Calculated properties

Ba2ZnTeO6 in R-3m, electrons / HSE06 with spin–orbit coupling / Seebeck coefficient at 600 K (doping 1e+18 per cm³): -469 μV/K / Seebeck coefficient at 600 K (doping 1e+19 per cm³): -274 μV/K / Seebeck coefficient at 600 K (doping 1e+20 per cm³): -111 μV/K